DFT results

Crystal & Case & Method & Remark & ¹⁷⁷Hf principal hyperfine coupling constant (smallest in magnitude) [MHz] & ¹⁷⁷Hf HFC principal value A$_{ii}$ (second largest in magnitude) [MHz] & Principal component of A(¹⁷⁷Hf) with the largest absolute value [MHz] \\
\hline
monoclinic hafnia & (Lu$_{\mathrm{Hf}}$ + La$_{\mathrm{Hf}}$) complex, charge -1, spin 1/2, about C1 symmetry, nucleus: Hf with 7 O at 2.04 to 2.22 Å, 3.03 Å from the atom with the most spin & HSE06 hybrid DFT & this charge is never the stable one; the isotropic part lacks core polarization & -6.27 & -6.55 & -7.44 \\